PET-OMAD-S (machine-learned potential) run on TaNbC (P3m1), +3% uniaxial strain along [0001] finished: atomic volume = 14 Å^3/atom
PBE+D3 run on Mg3S2Se (P-3m1), +1% biaxial strain in the (11-20) plane finished: calculated energy band gap = 2.0 eV
PBE+D3(BJ) run on Mo2Se3Te (P3m1), +0.5% (0001) biaxial strain (remark: doubtful) finished: static relative permittivity = 16
HSE06@PBE run on CdHgS2 (P3m1), +1% [0001] uniaxial strain finished: calculated energy band gap = 1.1 eV